crystal, space group, case, method, remark, result
Al-terminated θ-CuAl2(110) / 3 atomic planes of Ta-terminated rock-salt TaN(111) / Al-terminated θ-CuAl2(110) junction, -, "listed from the bottom up, matched at 3:7:3 surface cells, strained by up to 2.1%, each crystal's close-packed rows turned from the last one's by 17° then 17°", r2SCAN + Landauer transport, this method missed its lab check on sharp joins of pure metals; an idealized interface; a layer is distorted or partly rebuilt; may not be converged, resistance-area product 2.17 fΩ m²; mean electron reflectivity 66.0 %; Landauer conductance per unit area 0.3040 ×10¹⁵ S/m²
InGaZnO4 in a low-density amorphous state at 5.24 g/cm³, -, "O atom (bonded to 1 In, 2 Ga and 1 Zn; to 2 Ga and 1 Zn without the defect; 2.51 Å from the defect) at interstitial H (charge -1; as H on metal; nearest metals Ga at 1.6 Å, Zn at 2.4 Å, Zn at 2.4 Å, Zn at 2.8 Å and In at 3.0 Å)", HSE06 on r2SCAN geometries, "such values missed their lab check; a learned potential made the glass; usually not the lowest form at this charge; the sign means little, as η is near 1", ¹⁷O quadrupolar coupling constant C_Q -2.94 MHz
amorphous In-Zn-O with In:Zn = 5:1, -, "In atom (bonded to 6 O; 2.56 Å from the defect) at interstitial H (charge -1; as a hydroxyl; nearest metals In at 2.4 Å, In at 2.6 Å, In at 2.6 Å, In at 2.9 Å and In at 3.0 Å)", LAK on r2SCAN geometries, "such values missed their lab check, which had only other elements; a learned potential made the glass; it may ionize in a larger cell; metals trap two of the electrons, and in HSE06 such forms are almost never as stable as charge +1; includes a lasting rearrangement of the glass; the sign means little, as η is near 1", ¹¹⁵In NQCC (C_Q) 171 MHz
α-cristobalite SiO2(101) surface with 4.9 single silanol groups per nm², -, "surface O atom (bonded to Si, and to Al of the adsorbate; 0.3 Å below the adsorbate-free surface's top heavy atom) beside the adsorbed product of the step O-AlEt2* + H2O → O-AlEt(OH)* + C2H6 (earlier: AlEt3 monomer binds at O-H and loses Et as C2H6), coverage 0.61 per nm²", r2SCAN on r2SCAN+rVV10 geometries, the product may have lower forms, "ground-state partial charge on O from Bader analysis -1.62 e; net Bader charge of the core-ionized oxygen atom, core-hole charge included -0.89 e"
gas-phase ion-pair formation e⁻ + SiH3(hmds) → SiH3⁻ + hmds⁺ (rearranged) + e⁻, -, hmds: bis(trimethylsilyl)amido, B2GP-PLYP-D3(BJ)//ωB97X-D3(BJ), not checked against measurements, reaction threshold energy from thermochemistry at 0 K 8.92 eV
Hf(C2H5NO2)(OH)2(H2O)3²⁺ (aq), -, "distorted pentagonal bipyramidal, singlet, ligand bound by 2 carboxyl O, protonated at amine N; ligand, in any protonation state: glycinate", ωB97M-V/SMD//B3LYP-D4 with no outer waters, -, highest occupied molecular orbital (HOMO) energy -11.155 eV; LUMO energy (may be a diffuse state) 0.456 eV; gas-to-solution transfer energy (continuum solvent model) -893.6 kJ/mol; μ (center-of-mass origin) 21.15 D
rutile-type TiO2, -, "(100) film strained 50% of the way to the lattice of RhO2, space group Pnn2, the ideal rutile cell's axes", DFT (PBEsol), not checked against measurements, unit-cell dimension a 4.586 Å; lattice parameter b 4.530 Å; unit cell parameter c 3.009 Å; unit-cell volume per formula unit (V/Z) 31.26 Å^3
amorphous Al2O3 with 7.2 OH/nm², -, "reaction O-H* + Mo(NtBu)2(NMe2)2 → O-Mo(NtBu)2(NMe2)* + HNMe2 (Mo(NtBu)2(NMe2)2 = bis(tert-butylimido)bis(dimethylamido)molybdenum) at a full inhibitor layer of (dimethylamino)trimethylsilane (bound by SiMe3(NMe2) + H* → SiC3H9* + C2H7N; 2.7 per nm²), less one molecule per cell,, 1.11 nm² cell, gas at 10 Pa", transition-state theory on ωB97M-V//r2SCAN+rVV10, "not checked against measurements; from a constrained structure, not a true saddle; one patch of a glass that a learned potential made; the slab has a lower form; the true top may be higher; with estimated vibrations", log10 of the reaction probability at 250 °C -5.2
HfZrO4, Cmmm, Ti on Hf's site, DD-RSH-CAM, this charge state isn't settled, "d_min(Ti–O), q = +2 1.83 Å; distance of the Ti atom from the lattice site, charge +2 0.32 Å; d_min(Ti–O), q = +1 1.82 Å; distance of the Ti atom from the lattice site, charge +1 0.19 Å; d_min(Ti–O), q = 0 1.96 Å; distance of the Ti atom from the lattice site, charge 0 0.02 Å"
the coincidence interface of Mo(110) with TiN(001), -, "matched at 12:10 surface cells, rotated by 26.2°, TiN strained by -1.9% and -4.1%", RPBE, "not checked against measurements; an idealized interface; the partner is strained, as a thick film wouldn't be", energy per unit area to cleave the Mo just behind its interfacial layer 4.33 J/m2
bare TiN(100), -, "reaction [C2H3O2]* + TiCl4 → Cl* + [C2H3O2]TiCl3* at a full inhibitor layer of acetic acid (bound by AcOH → C2H3O2* + ½ H2; 5.6 per nm²), 1.78 nm² cell", optB88-vdW//r2SCAN+rVV10, "not checked against measurements; an unconfirmed saddle; the adsorbed precursor is ionized, so this holds only at about one per cell", activation energy from the adsorbed state 0.54 eV
isolated neutral Br–Mo atom pair, -, lowest electronic state found, scalar-relativistic r2SCAN, -, ΔE from the lowest to the next-lowest electronic configuration found at R = 0.3 Å 0.06 eV; ΔE from the lowest to the next-lowest electronic configuration found at R = 0.45 Å 0.49 eV; ΔE from the lowest to the next-lowest electronic configuration found at R = 0.6 Å 0.13 eV; ΔE from the lowest to the next-lowest electronic configuration found at R = 0.7 Å 0.18 eV; ΔE from the lowest to the next-lowest electronic configuration found at R = 0.8 Å 0.32 eV; ΔE from the lowest to the next-lowest electronic configuration found at R = 0.9 Å 0.58 eV
fcc Ir(111) / ≈20 Å melt-quenched a-TaN / fcc Ir(111), -, "the lowest in energy of 3 small samples, listed from the bottom up, close-packed rows parallel, the two leads aligned", DFT (r2SCAN), a learned potential made the glass, "Q_Bader/A of the lower Ir -6.0 e/nm²; electrons lost per unit area by the TaN (Bader analysis, negative if gained) 12.0 e/nm²; σ_Bader(Ir, top) -6.0 e/nm²"
single Ru adatom on the Ta_0.75In_0.25 top layer of Ta(110), -, -, RPBE, not checked against measurements; the added element's arrangement is assumed, "surface migration energy by the hopping mechanism, easiest direction 1.678 eV"
"Mo(110), with half a layer of O in threefold hollows (2×1)", -, "O atom (in C5MoO5; bonded to C, and to Mo of the surface; O-C 1.18 Å, O-surface Mo 2.46 Å) of reacted Mo(CO)6 (split into C5MoO5 (on Mo and O) and CO (on Mo)), coverage 0.89 per nm²", r2SCAN+rVV10, other products may be lower, Δz above the uppermost heavy atom of the adsorbate-free surface 1.3 Å
wurtzite Al0.75Sc0.25N with Mg on 8.33% of the cation sites and Zr on 8.33% of the cation sites, -, "stress-free, one quasi-random Al28Sc12Zr4Mg4N48 cell", hybrid DFT (HSE06), -, "static dielectric tensor component ε_11 = ε_22 at constant strain (3 ∥ c) 9.53; c-axis static dielectric constant, strain-clamped 13.98"
gas-phase dissociative electron attachment e⁻ + C6H5Br → C6H4Br⁻ (SMILES Brc1[c]cccc1) + H, -, parent molecule: bromobenzene, ωB97M-V//ωB97X-D3(BJ), not checked against measurements, reaction threshold energy from thermochemistry at 0 K 3.05 eV
orthorhombic Hf0.5Zr0.5O2 between TiN(111) electrodes, -, O atom (bonded to 2 Hf at 2.13 to 2.62 Å and 3 Ti at 2.17 to 2.19 Å; 1.3 Å outside the electrode's outer plane that the polarization points away from) in a stack, r2SCAN ΔSCF, atoms' shifts narrowly missed their lab check; one small model of the interface; the stack's own moments are left out; the oxide's binding energies are probably too high, "O 1s BE (vs. E_F, calibrated to one measured line) 531.43 eV"
amorphous In-Ga-O with In:Ga = 3:1, -, "In atom (bonded to 6 O; 3.62 Å from the defect) at an O vacancy (charge +2; the missing O was bonded to 2 In and 1 Ga; nearest metals In at 2.5 Å, In at 2.6 Å, Ga at 2.9 Å, Ga at 3.1 Å and In at 3.5 Å)", DFT (r2SCAN), "such values missed their lab check, which had only other elements; a learned potential made the glass; the sign means little, as η is near 1", ¹¹⁵In NQCC (C_Q) -234 MHz; asymmetry parameter of the nuclear quadrupole interaction 0.91
Ti–O bond cleavage in Ti(OH)3-OTi(OH)3 (a cluster model of TiO2) by H3PO4 in aqueous solution, -, "3 further explicit waters, etchant at 1 mol/L, a path on which the metal first binds the new group", r2SCAN-D4/SMD//B3LYP-D4, "this method missed its lab check; rough, as its top isn't a saddle; B3LYP-D4 and ωB97M-V disagree, so the saddle may be misplaced; the metal has fewer neighbors than in many solids, so may react far more easily than its film; the metal may hold too few waters; ωB97M-V's barriers on metals are below measured ones; forms with a further bridge, which can be much lower, were left out", activation free energy at 25 °C (largest rise from the reactants or any earlier minimum) 45.7 kJ/mol; common logarithm of the transition-state theory (TST) rate per bond per second in 1 molar etchant at 25 °C 4.8
"Rh(CH2CHCH2)(CO)2* + H* → Rh(CO)2* + CH3CHCH2* on Si-terminated RhSi(011) (MnP-type, b < a < c)", -, -, rev-vdW-DF2, this method puts whole depositions too far uphill, ΔE_r (each adsorbed species calculated separately) -0.45 eV
aqueous cleavage of the B-O bond of B(OH)2-OSi(OH)3 (a cluster model of borosilicate glass) by NH2OH (by its O), -, "3 further explicit waters, etchant at 1 mol/L, associative path", PBE0-D3(BJ)/SMD//B3LYP-D4, this method missed its lab check, "ΔG of the reactant complex vs. separated reactants (25 °C) 9.2 kJ/mol; free energy of the B–O bond-forming transition state TS1 relative to the isolated reactants at 25 °C 35.9 kJ/mol; Gibbs free energy of the first intermediate (adduct) relative to the separated reactants at 25 °C 0.9 kJ/mol; ΔG(separated reactants → TS2) at 25 °C (H transfer) 44.5 kJ/mol; G_rel of intermediate 2 (adduct, 25 °C, reference: reactants at infinite separation) 45.9 kJ/mol; free energy at 25 °C of the third activated complex (cleavage of the B-O bond) with the separated reactants taken as zero 49.5 kJ/mol"
As2Se3, C2/m, "interstitial H, with the pure elements as reservoirs", rev-vdW-DF2 with HSE06 band edges, a lower state may be missing; not checked against measurements, energy of defect formation with the Fermi level at the gap centre 0.58 eV; q minimizing the formation energy E_f(q) at E_F = E_g/2 above the VBM 1 e
gaseous CHF2Br, -, name: bromodifluoromethane, B2GP-PLYP-D3(BJ)//ωB97X-D3(BJ), not checked against measurements, adiabatic electron affinity (anion is a weakly bound complex of fragments) 0.89 eV